Computed values

r2SCAN gives Ca2SnSiO6 [C2/m] a directionally averaged hole effective mass (harmonic mean) of 2.093 m_0, a Voigt–Reuss–Hill shear modulus of 102.2 GPa, a VRH-averaged elastic modulus E of 256.5 GPa, a Poisson's ratio (Voigt–Reuss–Hill average) of 0.255, a longitudinal wave velocity of the polycrystalline aggregate of 7.897 km s⁻¹ and a polycrystalline transverse sound velocity of 4.527 km s⁻¹.

GAM gives Bi1 K1 Se1 Te1 [R3m] (remark: doubtful) a directionally averaged hole effective mass (harmonic mean) of 1.938 m_0.

r2SCAN predicts that Cl6 Cr1 Na1 Tl2 [P-3m1] (remark: doubtful) has a directionally averaged hole effective mass (harmonic mean) of 2.506 m_0.

PBEsol predicts that Sn4Hf3ZrS12 [Pm] has a directionally averaged hole effective mass (harmonic mean) of 0.584 m_0 and a mixing energy relative to SnZrS3 and SnHfS3 in the Pnma structure of 0.090 meV/atom.

r2SCAN predicts that Cd1 Mg1 Te5 Zn3 [Imm2] has a directionally averaged hole effective mass (harmonic mean) of 0.315 m_0.

PBEsol predicts that Hg1 Mg2 S4 Zn1 [I-42m] has a directionally averaged hole effective mass (harmonic mean) of 0.436 m_0, a Voigt–Reuss–Hill shear modulus of 20.49 GPa, a VRH-averaged elastic modulus E of 55.45 GPa, a C11 of 79.99 GPa and a C12 of 56.58 GPa.

PBEsol predicts that Cl2 F1 Pb1 [I4/mmm] has a directionally averaged hole effective mass (harmonic mean) of 0.521 m_0 and a highest Γ-point phonon frequency of the simulation cell of 397.7 cm⁻¹.

HSE06 predicts that BaHfAsPO8 [Cm] (remark: doubtful) has a directionally averaged hole effective mass (harmonic mean) of 3.869 m_0.

rVV10 predicts that magnesium iodide (MgI2) [R-3m] has a directionally averaged hole effective mass (harmonic mean) of 0.602 m_0.

optB88-vdW predicts that an atomically thin sheet of Pt1 Se4 Sn1 [C2/m] (2 layers thick) has a directionally averaged hole effective mass (harmonic mean) of 0.449 m_0.

r2SCAN gives Br1 Cl5 Cs2 Ge1 [I4mm] (remark: doubtful) a directionally averaged hole effective mass (harmonic mean) of 1.570 m_0.

SCAN predicts that Ba2SiTeS3 [Cc] has a directionally averaged hole effective mass (harmonic mean) of 0.636 m_0.

r2SCAN+D3(BJ)-ATM gives Cd2 F5 K1 [Immm] (remark: doubtful) a directionally averaged hole effective mass (harmonic mean) of 6.550 m_0.

revTPSS predicts that NaPSe3 [C2/m] (remark: doubtful) has a directionally averaged hole effective mass (harmonic mean) of 0.752 m_0.

r2SCAN predicts that K1 Na1 O6 Ta2 [P4/mmm] (remark: doubtful) has a directionally averaged hole effective mass (harmonic mean) of 1.531 m_0.

r2SCAN predicts that beta-silver cadmium iodide [I-42m] has a directionally averaged hole effective mass (harmonic mean) of 0.620 m_0.